Simulation summary

- Ag₄Au₄Pd (#139): r2SCAN meta-GGA theoretical band gap with SOC 0.00 eV
- Y5P4Se (Immm): r2SCAN meta-GGA CIELAB lightness L* 63, CIE 1976 a* coordinate -1, yellowness (b*) -2, C* value in CIELAB color space 2